First-principles data

r2SCAN meta-GGA predicts that NiCo2Ti in P4/mmm, no. 123 has a formation energy per atom of -0.3 eV atom⁻¹. r2SCAN meta-GGA gives AgPd in R-3m, no. 166 a formation energy per atom of 0.0 eV atom⁻¹. r2SCAN meta-GGA predicts that KMnZnAs2 in I-4m2 has a formation energy per atom of -0.5 eV atom⁻¹. r2SCAN meta-GGA gives Ni6YSi6 in P4/nbm, no. 125 a formation energy per atom of -0.4 eV atom⁻¹.